Computed values

r²SCAN gives MgPtAu2O4 (No. 10) a V/N of 12.9 Å3/atom.
PBE gives ZrIBr (R-3m) a calculated lowest direct bandgap of 0.92 eV.
r²SCAN predicts that Ba2CaF6 (No. 189) has a calculated lowest direct bandgap of 6.80 eV.
PBEsol gives LiSnS2 (No. 227) a mass per unit volume of 4.18 g/cm^3 and a DOS at the Fermi level of 0.35 per eV per atom.